{"formula": "Li2SrRuSi", "sg": "P4/nmm", "xc": "r²SCAN", "share of the equilibrium shape on {001} [%]": 63}
{"formula": "TlGaO2", "sg": "I-42d", "case": "face: (0 0 1)", "xc": "r²SCAN+rVV10", "share of the equilibrium shape on {001} [%]": 3}
{"formula": "Mg4UON4", "sg": "I4/m", "case": "face: (0 0 1)", "xc": "r²SCAN", "share of the equilibrium shape on {001} [%]": 45}
{"formula": "Ru4Rh5", "sg": "I4/mmm", "xc": "r²SCAN", "share of the equilibrium shape on {001} [%]": 3}
{"formula": "Ba2Nd2Cd2H", "sg": "I-4", "case": "face: (0 0 1)", "xc": "r²SCAN+rVV10", "remark": "with most of the surface rearranged", "share of the equilibrium shape on {001} [%]": 42}
{"formula": "NbNF", "sg": "P4/mmm", "case": "face: (0 0 1)", "xc": "r²SCAN+rVV10", "share of the equilibrium shape on {001} [%]": 26}
{"formula": "CaNi3O7", "sg": "R-3", "case": "face: (0 0 1)", "xc": "r²SCAN+U+rVV10", "share of the equilibrium shape on {001} [%]": 43}
{"formula": "Ti4WMoBi2", "sg": "P4/mmm", "case": "face: (0 0 1)", "xc": "r²SCAN", "share of the equilibrium shape on {001} [%]": 44}
{"formula": "Na2YIr4Si4", "sg": "I4/mmm", "case": "face: (0 0 1)", "xc": "r²SCAN", "share of the equilibrium shape on {001} [%]": 69}